First-principles data

crystal & case & functional & remark & result \\
\hline
AlH2(Me-amd) adsorbed on Al-terminated RuAl(100) & Me-amd: N,N'-dimethylacetamidinate & rev-vdW-DF2 & this method missed its lab check on binding energies & adsorption free energy in the harmonic approximation at 400 °C and 10 Pa -0.28 eV \\
Al(C2H5)2F adsorbed on Al-terminated D023-ZrAl3(110) & - & optB88-vdW//rev-vdW-DF2 & the same calculation in rev-vdW-DF2 missed its lab check on binding energies; some starts fell apart, so it may be short-lived & adsorption free energy in the harmonic approximation at 200 °C and 10 Pa -0.27 eV; adsorption free energy in the harmonic approximation at 300 °C and 10 Pa 0.02 eV; adsorption free energy in the harmonic approximation at 400 °C and 10 Pa 0.30 eV \\
AlCpI2 adsorbed on Al/Cu-terminated θ-CuAl2(101) & - & RPBE//rev-vdW-DF2 & the same calculation in rev-vdW-DF2 missed its lab check on binding energies & adsorption free energy in the harmonic approximation at 200 °C and 10 Pa 0.74 eV; adsorption free energy in the harmonic approximation at 300 °C and 10 Pa 1.01 eV; adsorption free energy in the harmonic approximation at 400 °C and 10 Pa 1.27 eV \\
SiH3OC(CH3)(CHC(CH3)(O)) on Ir(100) & - & optB88-vdW//rev-vdW-DF2 & the same calculation in rev-vdW-DF2 missed its lab check on binding energies; a lower, chelated state may have been missed & adsorption free energy in the harmonic approximation at 200 °C and 10 Pa -0.59 eV; adsorption free energy in the harmonic approximation at 300 °C and 10 Pa -0.28 eV; adsorption free energy in the harmonic approximation at 400 °C and 10 Pa 0.03 eV \\